DFT results

r2SCAN+rVV10 predicts that the band of the symmetric C-H stretch of CH3 bonded to C (mixed with the symmetric C-H stretch of CH2 bonded to C and O; one mode per cell) at the reacting site after the step O-H* + SiMe3(OEt) → O-SiMe2(OEt)* + CH4 on amorphous SiO2 with 4.1 OH per nm² (1.5 nm² cell) (remark: one small patch, and a learned potential made the glass; the product may have lower forms) has a mean length of the stretching bonds of 1.093 Å, a Cartesian force constant between the bond's two atoms (along the bond) of 30.0 eV/Å² and a share of the named motion in the band of 59 %.